Computed values

Ag3OsBr2F6 (#12) was studied in DFT-r2SCAN, where its Néel point equals 5.0 K, its mean-field ordering temperature equals 7.5 K, its paramagnetic Curie temperature θp equals -9.7 K, its bandwidth of spin-wave excitations equals 1.5 meV, its maximum spin wave speed c_max equals 0.94 km/s and its minimum magnon velocity v_min equals 0.51 km/s.